First-principles data

* Ni7GaAs2 (space group I4/mmm, #139): MACE-MPA-0 (machine-learned potential) shear modulus (Hill average) 50.26 GPa, Young's modulus (Hill average) 136.8 GPa, elastic constant C11 214.9 GPa, elastic constant C12 122.1 GPa, elastic constant C13 154.4 GPa, elastic constant C33 191.3 GPa
* La3RuGa (space group Fmmm, #69): PET-MAD-S 1.6 (machine-learned potential) shear modulus (Hill average) 18.88 GPa, Young's modulus (Hill average) 51.14 GPa, Poisson's ratio (Hill average) 0.354, longitudinal speed of sound in a polycrystal 3.337 km/s, transverse speed of sound in a polycrystal 1.586 km/s, elastic Debye temperature 179.3 K
* Rb2CaMgBi2 (space group P-4m2): PET-OMat-S+D3(BJ) (machine-learned potential) shear modulus (Hill average) 10.46 GPa, Young's modulus (Hill average) 26.54 GPa, elastic constant C11 37.52 GPa, elastic constant C12 8.97 GPa, elastic constant C13 12.19 GPa, elastic constant C33 30.79 GPa
* Pt3PdNi4 (space group P4mm, #99): EAM (force field) shear modulus (Hill average) 56.95 GPa, Young's modulus (Hill average) 156.1 GPa, elastic constant C11 291.2 GPa, elastic constant C12 142.5 GPa, elastic constant C13 181.3 GPa, elastic constant C33 221.1 GPa
* Nb3Pt2 (space group I4/mmm): PET-MAD-S 1.6 (machine-learned potential) shear modulus (Hill average) 42.86 GPa, Young's modulus (Hill average) 118.7 GPa, elastic constant C11 198.7 GPa, elastic constant C12 178.5 GPa, elastic constant C13 139.0 GPa, elastic constant C33 226.2 GPa
* CrAlF6 (space group R-3, #148): PBEsol shear modulus (Hill average) 51.17 GPa, Young's modulus (Hill average) 107.1 GPa, elastic constant C11 94.21 GPa, elastic constant C12 -27.55 GPa, elastic constant C13 34.18 GPa, elastic constant C33 139.2 GPa
* TeS (space group P1, #1): PBEsol shear modulus (Hill average) 16.35 GPa, Young's modulus (Hill average) 40.67 GPa, Poisson's ratio (Hill average) 0.244, longitudinal speed of sound in a polycrystal 3.089 km/s, transverse speed of sound in a polycrystal 1.798 km/s
* Sr2OPo (space group P4/nmm, #129): PET-MAD-S 1.6 (machine-learned potential) shear modulus (Hill average) 21.49 GPa, Young's modulus (Hill average) 56.01 GPa, elastic constant C11 80.47 GPa, elastic constant C12 57.46 GPa, elastic constant C13 18.09 GPa, elastic constant C33 83.97 GPa